Simulation summary

crystal & space group & system & theory & remark & result \\
\hline
hexagonal WC & P-6m2 & Sb_i diffusion & r²SCAN & - & QTAIM charge of Sb in the ground-state configuration -0.14 e; m_Sb, lowest-energy state 0 Bohr magnetons; relaxation volume Ω_rel of the lowest-energy state 26.8 Å3; d_min(Sb-W) in the lowest-energy configuration 2.44 angstrom; d_min(Sb-C) in the lowest-energy configuration 2.81 angstrom \\
tetragonal IrO2 & P4_2/mnm & Sb incorporated on the O sublattice & r²SCAN & - & partial charge on antimony from Bader analysis 1.59 e; atomic magnetic moment of antimony 0 Bohr magnetons; relaxation volume 17.9 Å3; shortest Sb-O interatomic distance 2.08 angstrom; shortest Sb-Ir interatomic distance 2.36 angstrom \\
tetragonal Mo2N & I4_1/amd & Sb_i diffusion & r²SCAN & - & QTAIM charge of Sb in the ground-state configuration -0.28 e; m_Sb, lowest-energy state 0 Bohr magnetons; relaxation volume Ω_rel of the lowest-energy state 27.8 Å3; d_min(Sb-Mo) in the lowest-energy configuration 2.44 angstrom; d_min(Sb-N) in the lowest-energy configuration 2.84 angstrom \\
cubic ScAl & Pm-3m & Sb diffusing by the vacancy mechanism, on Sc's site, paired with a vacancy of Sc & r²SCAN & in the lowest pair an atom of Al has filled the Sc vacancy and left its own site empty & QTAIM charge of Sb in the ground-state configuration -1.85 e; m_Sb, lowest-energy state 0 Bohr magnetons; relaxation volume Ω_rel of the lowest-energy state -9.6 Å3; d_min(Sb-Al) in the lowest-energy configuration 2.91 angstrom; d_min(Sb-Sc) in the lowest-energy configuration 2.91 angstrom \\
WSi2 & I4/mmm & Sb migration by the vacancy mechanism, on Si's site, paired with a vacancy of Si & r²SCAN & - & QTAIM charge of Sb in the ground-state configuration -0.10 e; m_Sb, lowest-energy state 0 Bohr magnetons; relaxation volume Ω_rel of the lowest-energy state 6.4 Å3; d_min(Sb-W) in the lowest-energy configuration 2.65 angstrom; d_min(Sb-Si) in the lowest-energy configuration 2.79 angstrom \\
tetragonal Ti2CN & I4_1/amd & Ti-vacancy-assisted migration of Ti-site Sb, an ordered alloy & r²SCAN & - & q_Bader(Sb) at the transition state 2.10 e; m_Sb at the TS 0 Bohr magnetons; relaxation volume ΔV_rel at the transition state 10.8 Å3; minimum Sb-N distance at the transition state 2.09 angstrom; minimum Sb-C distance at the transition state 2.14 angstrom \\
cubic W & Pm-3n & Sb diffusing by the vacancy mechanism, on W's site, paired with a vacancy of W & r²SCAN & - & QTAIM charge of Sb in the ground-state configuration -0.14 e; m_Sb, lowest-energy state 0 Bohr magnetons; relaxation volume Ω_rel of the lowest-energy state -3.7 Å3; d_min(Sb-W) in the lowest-energy configuration 2.75 angstrom \\
TaB2 & P6/mmm & interstitial Sb & r²SCAN & - & partial charge on antimony from Bader analysis -0.14 e; atomic magnetic moment of antimony 0 Bohr magnetons; relaxation volume 35.8 Å3; shortest Sb-B interatomic distance 2.39 angstrom; shortest Sb-Ta interatomic distance 2.57 angstrom \\